With AM05, we obtain for KSrNbSbO6 (F-43m) a computed band gap of 0.0 eV. With PET-OMat-S (machine-learned potential), we obtain for GdCuSb (#194) a lowest optical phonon at the zone centre (negative if imaginary) of 51.72 cm⁻¹. Calculations on Sr<sub>2</sub>SnZrO<sub>6</sub> (#123) with HSE06@PBE yield a computed band gap of 4.0 eV. Calculations on chromium monosilicide (#221) with PBE yield a magnetic moment of 0.7 μB per atom. With PET-OMat-S (machine-learned potential), we obtain for B2 AuMg a bulk modulus of 81 GPa. Calculations on anatase titanium(IV) oxide (#141) with PBEsol yield a computed band gap of 2.1 eV. Experimentally, it has a band gap of 3.2 eV (anatase). With SevenNet-l3i5 (machine-learned potential), we obtain for Sb<sub>3</sub>AlAs<sub>4</sub> (#25) a bulk modulus of 34 GPa. With PET-MAD-S 1.6+D3(BJ) (machine-learned potential), we obtain for H<sub>4</sub>ScNF<sub>4</sub> (#140) a formation energy of -2.2 eV per atom. As measured, H4ScNF4 (phase not stated) has a formation enthalpy of -2.242 eV/atom (298 K). Calculations on Na<sub>6</sub>ZnGa<sub>2</sub> (#166) with PBE yield a density of states within about 0.2 eV of the Fermi level of 0.419 states/eV per atom, a shear modulus (Hill average) of 7.06 GPa, a Young's modulus (Hill average) of 18.57 GPa, a Poisson's ratio (Hill average) of 0.314, a longitudinal speed of sound in a polycrystal of 3.339 km/s and a transverse speed of sound in a polycrystal of 1.738 km/s. Calculations on NbMoS<sub>3</sub>Se (#156) with LDA yield a density of states within about 0.2 eV of the Fermi level of 0.461 states/eV per atom. With r2SCAN, we obtain for Cs<sub>2</sub>NaAlF<sub>6</sub> (#225) an electron effective mass of 0.47 electron masses. With LDA, we obtain for a sheet of TiVSe2Te2 (-1% biaxial strain in its plane) a density of states within about 0.2 eV of the Fermi level of 0.726 states/eV per atom, a spin polarisation near the Fermi level of 24.65 % and a largest spin moment on one atom of 0.665 μB.